rhombohedral alumina (#148), uniaxial [0001] strain of +2%, laterally clamped / GGA-PBEsol (remark: doubtful) / directionally averaged hole effective mass (harmonic mean) 2.093 m_e
Al8P3As5 (Pm) / PET-OMat-S (machine-learned potential) / arithmetic mean of the Voigt and Reuss shear moduli 41.83 GPa / VRH Young's modulus 105.2 GPa / isotropic Poisson ratio (VRH) 0.258 / Vickers hardness H_V from an empirical formula 6.316 GPa / isotropic aggregate V_P 6.375 km/s / aggregate shear-wave velocity V_S 3.643 km/s